α-KBH4 (F-43m): theory against experiment

### Formation energy
| source | value | notes |
|---|---|---|
| DFT (PBE) | -0.396 eV/atom | calculated |
| PET-MAD-S 1.6 (machine-learned potential) | -0.425 eV/atom | calculated |
| MACE-MPA-0 (machine-learned potential) | -0.467 eV/atom | calculated |
| RPBE+D3 | -0.391 eV/atom | calculated |
| DFT-LDA | -0.522 eV/atom | calculated |
| r²SCAN+rVV10 | -0.454 eV/atom | calculated |
| DFT (r2SCAN) | -0.449 eV/atom | calculated |
| lab | -227 kJ/mol, or -0.392 eV/atom | formation enthalpy, cubic, 298 K |

### Lattice constant a
| source | value | notes |
|---|---|---|
| hybrid DFT (HSE06) | 6.669 Å | calculated |
| DFT (PBE) | 6.708 Å | calculated |
| lab | 6.729 Å | cubic |

### Density
| source | value | notes |
|---|---|---|
| DFT (PBE) | 1.187 g/cm³ | calculated |
| r²SCAN+rVV10 | 1.27 g/cm³ | calculated |
| DFT (r2SCAN) | 1.23 g/cm³ | calculated |
| hybrid DFT (HSE06) | 1.208 g/cm³ | calculated |
| lab | 1.178 g/cm³ | cubic |